A neutral Si-on-Ge antisite defect (Si_{Ge}) (site 2 of 2) in SnGeSiN₄ (space group Pm) (periodic cell with 28 atoms) was studied in r²SCAN, where its avg. 1NN radial relaxation around the defect (+ outward, − inward) equals -0.087 angstrom and its largest displacement magnitude among host-lattice atoms equals 0.132 angstrom.
A neutral Mn monovacancy (V_{Mn}) (4-fold site) in Mn₂NiAuSb₂ (space group R3m) (periodic cell with 24 atoms) was studied in GGA-PBEsol, where its avg. 1NN radial relaxation around the defect (+ outward, − inward) equals 0.020 angstrom and its largest displacement magnitude among host-lattice atoms equals 0.057 angstrom.
A neutral Mo-on-Ta antisite defect (Mo_{Ta}) in MoTaS₂Se₂ (space group P6̄m2) (periodic cell with 24 atoms) was studied in PBE+D3(BJ), where its avg. 1NN radial relaxation around the defect (+ outward, − inward) equals -0.030 angstrom and its largest displacement magnitude among host-lattice atoms equals 0.032 angstrom.
A neutral Te-on-Se antisite (site 1 of 2) in Zn5Se2Te3 (space group Cm) (30-atom cell) was studied in GGA-PBEsol, where its avg. 1NN radial relaxation around the defect (+ outward, − inward) equals 0.127 angstrom and its largest displacement magnitude among host-lattice atoms equals 0.132 angstrom.
A neutral W-on-Te antisite defect (W_{Te}) (next to 3 Mo) in WMoSe₂Te₂ (space group P3m1) (periodic cell with 24 atoms) was studied in rev-vdW-DF2, where its avg. 1NN radial relaxation around the defect (+ outward, − inward) equals -0.181 angstrom and its largest displacement magnitude among host-lattice atoms equals 0.195 angstrom.
A neutral Si monovacancy (V_{Si}) (site 3 of 5) in GeSi₅C₅Sn (space group P3m1) (periodic cell with 36 atoms) was studied in GGA-PBEsol, where its avg. 1NN radial relaxation around the defect (+ outward, − inward) equals 0.369 angstrom and its largest displacement magnitude among host-lattice atoms equals 0.435 angstrom.
A neutral Ga-on-In antisite defect (Ga_{In}) in InGaAl₂N₄ (space group I4̄) (periodic cell with 32 atoms) was studied in GGA-PBE, where its avg. 1NN radial relaxation around the defect (+ outward, − inward) equals -0.137 angstrom and its largest displacement magnitude among host-lattice atoms equals 0.139 angstrom.
Within r²SCAN, a neutral W monovacancy (V_{W}) (next to 1 Mo, 1 Ta and 6 W) in TaW₅Mo₂ (space group Pm) (periodic cell with 32 atoms) is found to have an avg. 1NN radial relaxation around the defect (+ outward, − inward) of -0.033 angstrom and a largest displacement magnitude among host-lattice atoms of 0.096 angstrom.
A neutral O vacancy (site 3 of 3) in Mg4MnO5 (space group R-3m) (40-atom cell) was studied in GGA-PBE, where its avg. 1NN radial relaxation around the defect (+ outward, − inward) equals 0.017 angstrom and its largest displacement magnitude among host-lattice atoms equals 0.018 angstrom.
Within GGA-PBEsol, a neutral Se vacancy in trigonal Se (space group P3221) (27-atom cell) is found to have an avg. 1NN radial relaxation around the defect (+ outward, − inward) of -0.149 angstrom and a largest displacement magnitude among host-lattice atoms of 0.212 angstrom.
Within GGA-PBEsol, a neutral Zn-on-Cd antisite in BeCdZn2S4 (space group P3m1) (32-atom cell) is found to have an avg. 1NN radial relaxation around the defect (+ outward, − inward) of -0.138 angstrom and a largest displacement magnitude among host-lattice atoms of 0.202 angstrom.
A neutral Mn monovacancy (V_{Mn}) (site 3 of 3) in CsMnCl₃ (space group R3m) (periodic cell with 30 atoms) was studied in GGA-PBEsol, where its avg. 1NN radial relaxation around the defect (+ outward, − inward) equals 0.129 angstrom and its largest displacement magnitude among host-lattice atoms equals 0.216 angstrom.
A neutral Cu vacancy in θ-Al2Cu (space group I4/mcm) (24-atom cell) was studied in r²SCAN, where its avg. 1NN radial relaxation around the defect (+ outward, − inward) equals -0.049 angstrom and its largest displacement magnitude among host-lattice atoms equals 0.077 angstrom.
Within r²SCAN, a neutral Pb-on-Br antisite defect (Pb_{Br}) in laurionite-type HPbOBr (periodic cell with 32 atoms) is found to have an avg. 1NN radial relaxation around the defect (+ outward, − inward) of 0.108 angstrom and a largest displacement magnitude among host-lattice atoms of 0.145 angstrom.
A neutral F vacancy (site 3 of 4) in BaCuF4 (space group Cmc21) (24-atom cell) was studied in GGA-PBEsol, where its avg. 1NN radial relaxation around the defect (+ outward, − inward) equals -0.093 angstrom and its largest displacement magnitude among host-lattice atoms equals 0.742 angstrom.
Within GGA-PBEsol, a neutral P-on-In antisite (site 5 of 6) in In6P5Sb (space group P1) (36-atom cell) is found to have an avg. 1NN radial relaxation around the defect (+ outward, − inward) of -0.122 angstrom and a largest displacement magnitude among host-lattice atoms of 0.237 angstrom.
Within GGA-PBE, a neutral Al-on-Ni antisite defect (Al_{Ni}) in NiCuAl (space group P3m1) (periodic cell with 27 atoms) is found to have an avg. 1NN radial relaxation around the defect (+ outward, − inward) of 0.017 angstrom and a largest displacement magnitude among host-lattice atoms of 0.106 angstrom.
Within GGA-PBE, a neutral Al vacancy in ScAlN2 (space group C2/m) (under +1% of biaxial strain in the (11-20) plane ({110} on the underlying cubic axes), 36-atom cell) is found to have an avg. 1NN radial relaxation around the defect (+ outward, − inward) of 0.147 angstrom and a largest displacement magnitude among host-lattice atoms of 0.161 angstrom.
A neutral Ge-on-Ti antisite defect (Ge_{Ti}) (8-fold site) in Ti₅Ge₃ (space group P6₃/mcm) (periodic cell with 32 atoms) was studied in GGA-PBEsol, where its avg. 1NN radial relaxation around the defect (+ outward, − inward) equals 0.032 angstrom and its largest displacement magnitude among host-lattice atoms equals 0.097 angstrom.
Within GGA-PBE, a neutral Hg monovacancy (V_{Hg}) (site 1 of 3) in Cd₃Hg₃Se₂Te₄ (space group P3m1) (periodic cell with 36 atoms) is found to have an avg. 1NN radial relaxation around the defect (+ outward, − inward) of -0.295 angstrom and a largest displacement magnitude among host-lattice atoms of 0.302 angstrom.
Within GGA-PBEsol, a neutral Hf monovacancy (V_{Hf}) (site 2 of 2) in ordered Hf₀.₈Ti₀.₂N (space group I4/mmm) (periodic cell with 50 atoms) is found to have an avg. 1NN radial relaxation around the defect (+ outward, − inward) of 0.070 angstrom and a largest displacement magnitude among host-lattice atoms of 0.154 angstrom.
Within GGA-PBEsol, a neutral Ge monovacancy (V_{Ge}) (next to 4 Ge) in GeSi₂ (space group P3m1) (periodic cell with 48 atoms) is found to have an avg. 1NN radial relaxation around the defect (+ outward, − inward) of -0.370 angstrom and a largest displacement magnitude among host-lattice atoms of 0.411 angstrom.
Within GGA-PBE, a neutral Ga monovacancy (V_{Ga}) in InGaAsBi (space group R3m) (periodic cell with 28 atoms) is found to have an avg. 1NN radial relaxation around the defect (+ outward, − inward) of -0.404 angstrom and a largest displacement magnitude among host-lattice atoms of 0.421 angstrom.
A neutral Sb monovacancy (V_{Sb}) (next to 3 B) in B₄AlSb₅ (space group Cm) (periodic cell with 30 atoms) was studied in GGA-PBE, where its avg. 1NN radial relaxation around the defect (+ outward, − inward) equals -0.097 angstrom and its largest displacement magnitude among host-lattice atoms equals 2.812 angstrom.
A neutral F monovacancy (V_{F}) in Ba₂F₂BrCl (space group P4mm) (periodic cell with 24 atoms) was studied in GGA-PBEsol, where its avg. 1NN radial relaxation around the defect (+ outward, − inward) equals 0.035 angstrom and its largest displacement magnitude among host-lattice atoms equals 0.041 angstrom.
A neutral Sc vacancy (site 1 of 3) in Sc7AlN8 (space group Cmmm) (32-atom cell) was studied in LDA, where its avg. 1NN radial relaxation around the defect (+ outward, − inward) equals 0.100 angstrom and its largest displacement magnitude among host-lattice atoms equals 0.145 angstrom.
Within r²SCAN, a neutral Ti-on-Zr antisite defect (Ti_{Zr}) in ZrTiNbN₃ (space group Imm2) (periodic cell with 30 atoms) is found to have an avg. 1NN radial relaxation around the defect (+ outward, − inward) of -0.045 angstrom and a largest displacement magnitude among host-lattice atoms of 0.092 angstrom.
Within GGA-PBEsol, a neutral C monovacancy (V_{C}) (next to 3 Ta and 3 Zr) in ZrTa₂C₃ (space group P3̄m1) (periodic cell with 24 atoms) is found to have an avg. 1NN radial relaxation around the defect (+ outward, − inward) of 0.056 angstrom and a largest displacement magnitude among host-lattice atoms of 0.072 angstrom.
A neutral Sn monovacancy (V_{Sn}) in PbSnSTe (space group R3m) (periodic cell with 28 atoms) was studied in GGA-PBE, where its avg. 1NN radial relaxation around the defect (+ outward, − inward) equals 0.079 angstrom and its largest displacement magnitude among host-lattice atoms equals 0.296 angstrom.
Within PBE+D3(BJ), a neutral Se-on-Zr antisite defect (Se_{Zr}) in ZrSeTe (space group P3m1) (periodic cell with 27 atoms) is found to have an avg. 1NN radial relaxation around the defect (+ outward, − inward) of 0.059 angstrom and a largest displacement magnitude among host-lattice atoms of 0.228 angstrom.
Within GGA-PBEsol, a neutral Si-on-C antisite (next to 3 Si and 1 Ti) in TiSiC2 (space group P63mc) (32-atom cell) is found to have an avg. 1NN radial relaxation around the defect (+ outward, − inward) of 0.309 angstrom and a largest displacement magnitude among host-lattice atoms of 0.717 angstrom.
A neutral In-on-Al antisite defect (In_{Al}) in LuInScAlO₆ (space group R3) (periodic cell with 40 atoms) was studied in r²SCAN, where its avg. 1NN radial relaxation around the defect (+ outward, − inward) equals 0.175 angstrom and its largest displacement magnitude among host-lattice atoms equals 0.226 angstrom.